Mg3NbAu4 (space group P4/mmm), +2% biaxial strain in the (001) plane; HSE06 hybrid DFT (remark: doubtful: the k-mesh, or the interpolation on it, may be too coarse); density of states within about 0.2 eV of the Fermi level: 0.368 states/eV per atom
Al5N3As2 (space group I4/mmm); vdW-DF-cx; density of states within about 0.2 eV of the Fermi level: 0.141 states/eV per atom
monoclinic RhIrSi2 (space group P21/m), +1% biaxial (010) strain at constant perpendicular cell length; r2SCAN meta-GGA (remark: doubtful: the average over energy may be far from the value at the Fermi level itself, and can even change the other way); density of states within about 0.2 eV of the Fermi level: 0.321 states/eV per atom
Ta5WFe4 (space group P4/mmm), at 3 GPa; r²SCAN+rVV10; density of states within about 0.2 eV of the Fermi level: 0.671 states/eV per atom; spin polarisation near the Fermi level: 30.84 %; largest spin moment on one atom: 1.614 μB
ZrTaNi2Ge4 (space group P4mm), +2.4% shear strain between [001] and [100]; r2SCAN meta-GGA; density of states within about 0.2 eV of the Fermi level: 0.744 states/eV per atom; energy relative to the unstrained cell: 2.973 meV/atom; shear stress: 2.576 GPa
MgY2Ag (space group P4mm); HSE06 hybrid DFT; density of states within about 0.2 eV of the Fermi level: 0.844 states/eV per atom; mean Fermi velocity: 4.463 10⁵ m/s
tetragonal In3Pt (space group I4/mmm); HSE06 hybrid DFT; density of states within about 0.2 eV of the Fermi level: 0.357 states/eV per atom; mean Fermi velocity: 11.33 10⁵ m/s
V3Se2Te4 (space group P3m1); r²SCAN+D3(BJ); density of states within about 0.2 eV of the Fermi level: 0.213 states/eV per atom; spin polarisation near the Fermi level: 41.43 %; largest spin moment on one atom: 1.309 μB
W5Co (space group Cmmm); r2SCAN meta-GGA; density of states within about 0.2 eV of the Fermi level: 0.526 states/eV per atom; spin polarisation near the Fermi level: 8.79 %; largest spin moment on one atom: 1.834 μB
orthorhombic Al3Pd2RhY2La (space group Amm2); r²SCAN+rVV10; density of states within about 0.2 eV of the Fermi level: 0.661 states/eV per atom
monoclinic SnNbS2Se2 (space group C2/m); r²SCAN-L; density of states within about 0.2 eV of the Fermi level: 0.441 states/eV per atom
orthorhombic CoFePt2 (space group Imm2); HSE03; density of states within about 0.2 eV of the Fermi level: 0.466 states/eV per atom; spin polarisation near the Fermi level: -42.77 %; largest spin moment on one atom: 3.442 μB
tetragonal SnAlFe (space group I4mm); WC; density of states within about 0.2 eV of the Fermi level: 0.207 states/eV per atom; mean Fermi velocity: 5.586 10⁵ m/s; spin polarisation near the Fermi level: 79.28 %; largest spin moment on one atom: 1.138 μB
hexagonal vanadium-gallium (space group P63/mmc); r2SCAN meta-GGA (remark: doubtful: the average over energy may be far from the value at the Fermi level itself, and can even change the other way); density of states within about 0.2 eV of the Fermi level: 1.403 states/eV per atom
Hf3InO (space group Cmcm), +3% biaxial strain in the (001) plane; SCAN+rVV10; density of states within about 0.2 eV of the Fermi level: 0.501 states/eV per atom
tetragonal Zr5Te4 (space group I4/m), biaxially strained by -1.6% in the (001) plane; OFR2; density of states within about 0.2 eV of the Fermi level: 0.588 states/eV per atom
monoclinic In2KTlO2 (space group Cm), at 4 gigapascals; MGGAC; density of states within about 0.2 eV of the Fermi level: 0.097 states/eV per atom
cubic GaTi3C (space group Pm-3m), biaxially strained by -3% in the (001) plane; PBEsol+SOC; density of states within about 0.2 eV of the Fermi level: 0.651 states/eV per atom
tetragonal Zr3Te2 (space group I4/mmm); MS-PBEl; density of states within about 0.2 eV of the Fermi level: 0.512 states/eV per atom
hexagonal SrP (space group P63/mmc), starting from the NiAs-type structure; WC; density of states within about 0.2 eV of the Fermi level: 1.058 states/eV per atom; mean Fermi velocity: 3.301 10⁵ m/s; energy relative to the C2/m structure: 245.8 meV/atom
orthorhombic MoTaAsP (space group Imm2); r²SCAN+rVV10; density of states within about 0.2 eV of the Fermi level: 0.356 states/eV per atom; mean Fermi velocity: 5.054 10⁵ m/s
orthorhombic GaBNSb (space group Cmm2), in the GaBNAs lattice; rev-vdW-DF2; density of states within about 0.2 eV of the Fermi level: 0.121 states/eV per atom
cubic SnCo4U (space group F-43m), +1% uniaxial strain parallel to [111]; PBEsol+SOC; density of states within about 0.2 eV of the Fermi level: 1.233 states/eV per atom; energy relative to the unstrained cell: 0.868 meV/atom; uniaxial stress, positive in tension: 2.005 GPa
tetragonal Ga5RhU (space group P4/mmm); PBEsol+SOC (remark: doubtful: the average over energy may be far from the value at the Fermi level itself, and can even change the other way); density of states within about 0.2 eV of the Fermi level: 0.821 states/eV per atom
orthorhombic Cu5Pt2Ni (space group Pmmm); DFT (PBEsol); density of states within about 0.2 eV of the Fermi level: 0.754 states/eV per atom
La2Cr2C3 (space group C2/m), on the lattice of La2Mo2C3; DFT (PBEsol); density of states within about 0.2 eV of the Fermi level: 0.849 states/eV per atom
rhombohedral CoTa (space group R-3m); rSCAN; density of states within about 0.2 eV of the Fermi level: 0.878 states/eV per atom; mean Fermi velocity: 4.286 10⁵ m/s; spin polarisation near the Fermi level: -12.45 %; largest spin moment on one atom: 1.577 μB
WRu2Ni3Al4 (space group P4mm), +3% uniaxial strain along [110]; r2SCAN meta-GGA; density of states within about 0.2 eV of the Fermi level: 0.606 states/eV per atom; uniaxial stress, positive in tension: 7.374 GPa
Hf4Mn (space group I4/m); DFT-LDA; density of states within about 0.2 eV of the Fermi level: 0.987 states/eV per atom
NbW6Al (space group R-3m); r2SCAN meta-GGA; density of states within about 0.2 eV of the Fermi level: 0.576 states/eV per atom; shear modulus (Hill average): 110.7 GPa; Young's modulus (Hill average): 291.9 GPa; elastic constant C11: 433.8 GPa; elastic constant C12: 205.8 GPa; elastic constant C13: 172.0 GPa
monoclinic CoNbTa2Zr2 (space group C2/m), +2% uniaxial strain parallel to [001]; HSE06 hybrid DFT; density of states within about 0.2 eV of the Fermi level: 0.364 states/eV per atom
hexagonal Pt6WCr (space group P-6m2); HSE06 hybrid DFT; density of states within about 0.2 eV of the Fermi level: 0.564 states/eV per atom; spin polarisation near the Fermi level: 23.18 %; largest spin moment on one atom: 3.542 μB